First-principles data

[OFR2] ordered AlAs0.375Sb0.625 [R3m]: calculated lowest direct bandgap = 0.671 eV
[PET-OMAD-S (machine-learned potential)] Hg5Al2 [C2/c]: ΔEf = 0.0 eV per atom
[DFT (PBEsol)] CsRb3Cu2Sn2 [Pm]: ΔEf = 0.0 eV per atom
[RPA@r2SCAN] TiMoCo6 [P4/mmm], P4/mmm configuration, 67% heteroatomic pairs: E − E(Fm-3m ordering) = 4.811 meV per atom
[PET-OMAD-S (machine-learned potential)] Be3Hg3SeTe5 [P3m1], uniaxial strain ∥ [0001]: +1%: strain energy per atom = 0.812 meV per atom, uniaxial normal stress (compression negative) = 0.922 GPa
[mTASK] Sn3Ge2Si7 [P3m1]: calculated lowest direct bandgap = 0.951 eV
[HSE06 hybrid DFT] Cr3Cu7 [C2/m] (remark: not the ground state): calculated bandgap = 0.0 eV
[DFT-LDA] CsScSe2 [C2/c]: calculated bandgap = 1.9 eV